Simulation summary

## (100) YCoGe2 surface (No. 63), 8.2 Å film
r2SCAN+rVV10 results
work function: 3.92 eV

## Cu2ZnSnS4 (I-4), Se substituting for Sn, 1 in 5
r²SCAN results
calculated widest gap near the Fermi level: 0.710 eV
calculated gap between filled and empty levels: 0.710 eV

## TiIr3 (No. 194), substitutional vanadium on the Ti site, 1 in 6
r²SCAN results
density of states within about 0.4 eV of the Fermi level: 0.733 states/eV per atom

## Ba3PbSn2O9 (P-3m1), neutral Ba vacancy (site 2 of 2), 30-atom cell
vdW-DF-cx results
calculated gap between filled and empty levels: 0.000 eV

## Ba2Bi2O7 (No. 74), substitutional Ge on the Bi site (site 1 of 2), 1 in 8
HSE06 results
calculated widest gap near the Fermi level: 1.240 eV
calculated gap between filled and empty levels: 0.000 eV

## (11-20) RbCoBiCl6 surface (No. 149), 13.4 Å film
HISS results
ionization energy: 8.02 eV

## RbNaCdO2, slab cut parallel to the (001) plane, about 7 Å thick (on the ordered crystal's own axes), with Tl for the outermost Rb
HISS results
ionization energy: 5.07 eV

## Ta3Mo2Fe (No. 123)
r²SCAN results
density of states within about 0.2 eV of the Fermi level: 0.643 states/eV per atom
spin polarisation near the Fermi level: 22.53 %
shear modulus (Hill average): 81.62 GPa
Young's modulus (Hill average): 218.4 GPa
elastic constant C11: 366.7 GPa
elastic constant C12: 151.1 GPa

## BaCuBiAs (No. 129)
HSE06 results
remark: doubtful: it includes the strain energy of another functional's geometry
formation energy: -0.62 eV/atom

## TiFe4Zn (No. 216), substitutional Ag on the Zn site, 1 in 4
r²SCAN results
remark: doubtful
density of states within about 0.4 eV of the Fermi level: 0.711 states/eV per atom
spin polarisation near the Fermi level: -46.65 %
net spin moment of the cell: 31.61 μB
largest spin moment on one atom: 2.547 μB

## SnZnSSe, substitutional Br on the Se site in a sheet, 25% Br
r²SCAN results
net spin moment of the cell: 1 μB
largest spin moment on one atom: 0.161 μB

## B3Si (Imma), Fe substituting for Si (site 1 of 2), 1 in 8
r²SCAN results
net spin moment of the cell: 2 μB
largest spin moment on one atom: 2.508 μB

## ScRu4Sn3 (I4/mmm), (100) surface, 11.2 Å film
r²SCAN results
surface energy: 1.65 J/m2

## TaPd (P4/nmm), (100) surface, 6.6 Å film
r²SCAN results
density of states within about 0.2 eV of the Fermi level: 1.148 states/eV per atom

## Fe2GaSi (No. 123), substitutional Zn on the Si site, 1 in 8
HISS results
remark: doubtful
net spin moment of the cell: 18.76 μB

## La3InGe (No. 69)
PBEsol results
formation energy: -0.60 eV/atom